Simulation summary

Task: estimate the HISS result for oxygen vacancy near the HfO2/Si(001) interface (1.1 Å into the amorphous HfO2 from interface 1, the upper (001) face of Si against HfO2, total charge 0, reaction: the O vacancy + H2 → 2 H on its cations) (remark: one path at one site in one model; the bonds that change differ from those named; an end point may not be fully relaxed; more than one step, with one saddle converged; the reactants have a lower arrangement; not checked against measurements).
Answer: barrier for the forward reaction 0.70 eV

Q: What does HSE give for an O vacancy near the interface of SiO2 deposited on the polar faces of GaN (6.1 Å into the amorphous SiO2 from interface 1, the Ga face, (0001), of GaN against SiO2, total charge 0, reaction: Si-Si + a free H atom → Si• + H-Si, or a bridge of H) (remark: one path at one site in one model; the start is hardly a minimum; not checked against measurements)?
A: The barrier for the forward reaction is 0.01 eV and the energy difference between final and initial states, E_f − Ei is -2.02 eV.

Q: What does r²SCAN give for a Si dangling bond (backed by two Si and one Ge, a centre of the Pb family) near the interface of SiO2 on Si0.5Ge0.5(001) strained to Si (0.9 Å into the Si0.5Ge0.5 from interface 1, total charge 0, reaction: Si-H → H in one of that atom's back bonds) (remark: one path at one site in one model; the same calculation in HSE06 missed its lab check)?
A: The barrier for the forward reaction is 1.69 eV, the backward barrier is 0.07 eV and the energy difference between final and initial states, E_f − Ei is 1.62 eV.

Task: estimate the r²SCAN result for an O vacancy near the interface of orthorhombic HfO2(100) on amorphous SiO2 (0.3 Å into the orthorhombic HfO2 from interface 2, total charge +1, reaction: H in the O vacancy → the vacancy + H on a nearby anion) (remark: one path at one site in one model; not checked against measurements).
Answer: barrier for the forward reaction 2.26 eV, backward barrier 1.16 eV and energy difference between final and initial states, E_f − Ei 1.11 eV

Q: What does HSE give for a normal C-C bond near the interface between SiO2 and the polar faces of 4H-SiC (model 4) (1.1 Å into the 4H-SiC from interface 1, the Si face, (0001), of 4H-SiC against SiO2, total charge 0, reaction: C-C + H2O → C-OH + H-C) (remark: one path at one site in one model; not checked against measurements)?
A: The barrier for the forward reaction is 3.34 eV, the backward barrier is 2.19 eV and the energy difference between final and initial states, E_f − Ei is 1.15 eV.

Q: What does r²SCAN give for oxygen vacancy near the HfO2/Ge(001) interface (2.4 Å into the amorphous HfO2 from interface 1, the upper (001) face of Ge against HfO2, total charge +1, reaction: H in the O vacancy → the vacancy + H on a nearby anion) (remark: one path at one site in one model; more than one step, with one saddle converged; not checked against measurements)?
A: The barrier for the forward reaction is 2.12 eV and the backward barrier is 2.65 eV.

Task: estimate the r2SCAN+rVV10 result for a Ge dangling bond (backed by three O) near the interface of GeO2 on Ge(001) (3.7 Å into the amorphous GeO2 from interface 2, total charge 0, reaction: Ge-H + NH3 → Ge-NH2 + H2) (remark: one path at one site in one model; the bonds that change differ from those named; more than one step, with one saddle converged; not checked against measurements).
Answer: barrier for the forward reaction 1.25 eV

Task: estimate the RPBE result for a Ge dangling bond bonded to two Si atoms and one Ge atom near the interface between SiO2 and fully relaxed Si0.25Ge0.75(001) (0.9 Å into the Si0.25Ge0.75 from interface 1, total charge 0, reaction: Ge-H → H in one of that atom's back bonds) (remark: one path at one site in one model; the same calculation in HSE06 missed its lab check).
Answer: barrier for the forward reaction 1.44 eV